First-principles data

monoclinic NbTa10 (C2/m, #12), (001) surface plane, 14.2 Å thin film
functional: DFT (r2SCAN)
surface energy per unit area: 2.83 J m⁻²

tetragonal Mg3Pd4Ta (P4/mmm, #123), (110) surface plane, 8.3 Å thin film
functional: MACE-MPA-0 (machine-learned potential)
surface energy per unit area: 1.34 J m⁻²

tetragonal RuTa3W2 (P4/mmm, #123), (110) surface plane, 9.0 Å thin film
functional: optB88-vdW
remark: doubtful: it includes the strain energy of another functional's geometry
surface energy per unit area: 3.01 J m⁻²

tetragonal AgMg2Ni (P4/mmm, #123), (110) surface plane, 15.2 Å thin film
functional: DFT-PBEsol
surface energy per unit area: 1.18 J m⁻²

tetragonal FS2SnSr (P4/nmm, #129), (100) surface plane, 7.8 Å thin film
functional: hybrid DFT (HSE06)
remark: doubtful: it includes the strain energy of another functional's geometry
surface energy per unit area: 0.33 J m⁻²

monoclinic CuSe3SrY (P2_1/m, #11), (001) surface plane, 8.7 Å thin film
functional: PET-OMat-S (machine-learned potential)
surface energy per unit area: 0.32 J m⁻²

rhombohedral Pd5Sn (R32, #155), (10-10) surface plane, 6.9 Å thin film
functional: hybrid DFT (HSE06)
remark: doubtful: it includes the strain energy of another functional's geometry
surface energy per unit area: 1.48 J m⁻²

orthorhombic HfB (hafnium monoboride) (Cmcm, #63), (001) surface plane, 9.6 Å thin film
functional: DFT (r2SCAN)
surface energy per unit area: 2.86 J m⁻²

YTi2Ru3 (P4/mmm), (110) surface, 6.6 Å film
functional: BLYP
remark: doubtful: it includes the strain energy of another functional's geometry
surface energy per unit area: 1.55 J m⁻²

trigonal Ga2PSb (P3m1, #156), (11-20) surface plane, 10.2 Å thin film
functional: hybrid DFT (HSE06)
remark: doubtful: it includes the strain energy of another functional's geometry
surface energy per unit area: 0.39 J m⁻²

tetragonal FeMo2Ta3 (P4/mmm, #123), (110) surface plane, 8.9 Å thin film
functional: EAM (force field)
surface energy per unit area: 2.21 J m⁻²

monoclinic Ca2LaO6Sb (P2_1/c, #14), (001) surface plane, 12.3 Å thin film
functional: HISS+SOC
remark: doubtful: it includes the strain energy of another functional's geometry
surface energy per unit area: 1.47 J m⁻²